Computed values

We ran HSE06 on r²SCAN geometries on an O atom (bonded to 2 In, 1 Ga and 1 Zn at 1.84 to 2.30 Å) in amorphous InGaZnO4 generated with a cooling rate of 270 K/ps (sample 2, generated by quenching, no defect introduced) (remark: such values missed their lab check; a learned potential made the glass) and found that its ¹⁷O quadrupole coupling C_Q (eQV_zz/h) is -3.16 MHz.